Compound  System  Functional  Shortest bond length of Sc at its most favourable position at the domain wall [Å]  QTAIM (Bader) net charge of Sc at its lowest-energy position at the domain wall [e]  Smallest Sc bond length, lower-energy domain [Å]  Bader charge on Sc in the energetically favored domain [e]
Sc in place of Ti at the head-to-tail 90° domain wall on (101) in tetragonal PbTiO3  charge -1, defect at (0.5, 0.5, 0.5) of the non-polar parent's cell, one defect per 89 Å² of wall  r²SCAN+rVV10  2.01  2.09  1.97  2.08